Within DD-PBE0 on HSE06 geometries, interstitial Fe in β-Si3N4 (P63/m) (charge 0, spin 1, about S6 symmetry, nucleus: Si with 4 N at 1.73 to 1.74 Å, 4.53 Å from the atom with the most spin, mean of 6 alike) is found to have a net spin on the atom (in its Voronoi cell) of -0.002 electrons.